HSE06 on r2SCAN geometries gives a Ga atom (bonded to 4 O at 1.83 to 1.88 Å) in a-InGaZnO₄ (low density, 5.24 g/cc) (defect-free, melt-quenched sample 5) (remark: such values missed their lab check; a learned potential made the glass) a ⁷¹Ga C_Q of -22.6 MHz.
HSE06-D3(BJ)//r2SCAN+rVV10 gives the reaction O-H* + GeMe4 → O-GeMe3* + CH4 (first ligand exchange) on α-cristobalite SiO₂(101) at a hydroxyl coverage of 4.9 nm⁻² (one OH per silanol Si) (computational cell spanning 1.63 nm^2) a slab LUMO energy relative to vacuum after the reaction step (any gaseous product removed) of -1.11 eV.